First-principles data

TaWN [P31m] by MS-PBEl => electronic density of states near the Fermi level (within about 0.4 eV) 0.464 states/eV per atom